compound & system & functional & enthalpy of mixing from the two-dimensional end members HfPtSe$_4$ and HfPtS$_4$ of the same structure type [meV atom⁻¹] \\
\hline
Hf2Pt2Se3S5 & sheet & DFT (PBEsol) & -19.70 \\